DFT results

Compound & Symmetry & Case & Functional & Remark & E$_{vac}$ − E$_F$ [eV] \\
\hline
Ir$_2$CaSiGe & I4mm, tetragonal & (100) surface, film 8.2 angstroms in thickness & PBEsol & - & 4.30 \\
Sc$_2$Te & - & (100)-oriented slab, ca. 8 Å thick & TM & - & 3.61 \\
AuCu & Pm-3m & (110) surface, 6.5 Å film & LDA & doubtful & 5.33 \\
OsTe$_2$ & Pnnm, orthorhombic & (100) surface, film 10.5 angstroms in thickness & PBEsol & - & 4.70 \\
GaIn$_3$Mg$_4$ & P4/mmm, tetragonal & (110) surface, film 11.3 angstroms in thickness & LDA & - & 4.17 \\
Al$_2$Ag$_2$Sr & I4/mmm, tetragonal & (100) surface, film 6.5 angstroms in thickness & SCAN+rVV10 & - & 3.44 \\
purple gold (Al$_2$Au) & - & (311) surface, film 5.4 angstroms in thickness & PBEsol+D3 & - & 4.39 \\
Ag$_4$Sr & I4/mmm, tetragonal & (100) surface, film 8.6 angstroms in thickness & LDA & - & 3.72 \\
Ti$_2$CF$_2$ MXene & - & freestanding sheet, 3L & HSE06+D3(BJ) & - & 4.54 \\
Ni$_2$Co & I4$_1$/amd, tetragonal & (001) surface, film 20.7 angstroms in thickness & r2SCAN & - & 4.68 \\
InCuAgAu$_2$ & R3m, rhombohedral & (11$\bar{2}$0) surface, film 7.4 angstroms in thickness & r2SCAN & - & 4.31 \\
Sc$_5$SiSe$_4$ & - & (100)-oriented slab, approximately 9 Å thick, {310} in cubic notation & SG4 & - & 3.08 \\
NaCl-type GdP & - & (001) surface, film 11.3 angstroms in thickness & LDA & - & 4.16 \\
Mo$_3$W$_2$V$_3$ & Immm, orthorhombic & (010) surface, film 4.4 angstroms in thickness & PBEsol & - & 4.68 \\
Rh$_2$LaP$_2$ & P4/nmm, tetragonal & (100) surface, film 8.3 angstroms in thickness & HSE06 & doubtful & 3.96 \\
Cu$_4$Co & - & (0001)-oriented slab, approximately 10 Å thick, {111} in cubic notation & r2SCAN & - & 4.90 \\
BaSrPdAl & R3m & (11-20) surface, 8.8 Å film & r2SCAN & - & 2.73 \\
Au$_4$Ti & I4/m, tetragonal & (101) surface, film 10.1 angstroms in thickness & r2SCAN & - & 5.06 \\
GaPdO$_2$ & R$\bar{3}$m, rhombohedral & (11$\bar{2}$0) surface, film 13.2 angstroms in thickness & HSE06 & doubtful & 4.58 \\
InAuZr & - & (10$\bar{1}$0)-oriented slab, film thickness ~12 Å, plane indexed on the ordered lattice, Pd replacing the outermost Au atoms & PBEsol & - & 3.87 \\
PdIr$_2$Ti$_3$ & P4/mmm, tetragonal & (101) surface, film 11.1 angstroms in thickness & HSE06 & - & 4.07 \\
Ti2Ir3Sn2 & R3m & (11-20) surface, 8.8 Å film & HSE06 & - & 4.29 \\
Al$_5$Ni$_2$Co$_2$Rh & P4/mmm, tetragonal & (101) surface, film 11.2 angstroms in thickness & PBEsol & - & 4.27 \\
RuV$_7$ & I4/mmm, tetragonal & (100) surface, film 6.3 angstroms in thickness & vdW-DF2 & - & 4.95 \\
Al$_4$AuPd & P4/mmm, tetragonal & (101) surface, film 10.3 angstroms in thickness & TM & - & 4.12 \\
ZnRh$_5$Fe$_4$ & P4/mmm, tetragonal & (101) surface, film 11.6 angstroms in thickness & r2SCAN & - & 3.96 \\
NbTi$_2$C & - & (100)-oriented slab, film thickness ~10 Å, plane indexed on the ordered lattice, Hf replacing the outermost Ti atoms & HSE06 & - & 3.85 \\
Cu3Zn & Pm-3m & (111) surface, 8.4 Å film & HSE06 & - & 4.75 \\
PdTi & - & (010)-oriented slab, film thickness ~11 Å, plane indexed on the ordered lattice & r2SCAN & - & 4.19 \\
Mo$_2$WNb$_3$ & Cm, monoclinic & (010) surface, film 8.0 angstroms in thickness & optB88-vdW & - & 3.87 \\
Mn$_5$Nb$_4$Zr & P4/mmm, tetragonal & (110) surface, film 6.5 angstroms in thickness & HSE06 & doubtful & 4.23 \\
Zn$_4$Pt$_2$Ba & P4$_2$/mnm, tetragonal & (100) surface, film 3.9 angstroms in thickness & r²SCAN+D3(BJ) & - & 4.19 \\